First-principles data

Formula & Symmetry & Theory & Calculated band gap E$_g$ [eV] \\
\hline
ScV2B6 & P6/mmm & HSE06 & 0.00 \\
BaSr2Ca4 & P3m1 & HISS & 0.00 \\
tetragonal Ti$_3$NbCo$_4$ & P4/mmm & r2SCAN & 0.00 \\
orthorhombic Ti$_2$CoIrGe$_2$ & Pmc2$_1$ & LDA & 0.00 \\